| Formula | Space group | Functional | Formation energy per atom [eV per atom] |
|---|---|---|---|
| Zn2Cu3Cd3Ba8 | P1 | hybrid DFT (HSE06) | -0.14 |